{"formula": "Hf3ZrSe3Te5", "sg": "P3m1", "case": "Cl substituting for Te (site 1 of 5), 1 in 20", "xc": "HSE06+D3(BJ)", "ΔE_sub [eV]": -0.91}
{"formula": "Co2AlGe", "sg": "P4/mmm", "case": "In substituting for Ge, 1 in 8", "xc": "OFR2", "remark": "doubtful: it includes the strain energy of another functional's geometry", "ΔE_sub [eV]": 0.08}
{"formula": "ScInTe3", "sg": "Cc", "case": "Y substituting for Sc, 1 in 6", "xc": "rVV10", "ΔE_sub [eV]": -0.47}
{"formula": "MoWO6", "sg": "P4mm, no. 99", "case": "vanadium on the W site, site fraction 1/4", "xc": "LAK", "remark": "doubtful: it includes the strain energy of another functional's geometry", "ΔE_sub [eV]": 1.71}
{"formula": "La2AgZn4Ge3", "sg": "C222, no. 21", "case": "Sn(Ge) (4-fold site), site fraction 1/9", "xc": "GGA-PBEsol", "ΔE_sub [eV]": -0.07}
{"formula": "Ta3Al2C", "sg": "P4132", "case": "Sn substituting for Al, 1 in 8", "xc": "N12", "remark": "doubtful", "ΔE_sub [eV]": 1.11}
{"formula": "TiFe6Sn6", "sg": "P6/mmm, no. 191", "case": "In(Sn) (site 1 of 3), site fraction 1/18", "xc": "PET-OMat-S (machine-learned potential)", "remark": "not the ground state", "ΔE_sub [eV]": 0.19}
{"formula": "InGa3P3As", "sg": "R3m, no. 160", "case": "Sb(As), site fraction 1/4", "xc": "rev-vdW-DF2", "remark": "doubtful: it includes the strain energy of another functional's geometry", "ΔE_sub [eV]": 0.98}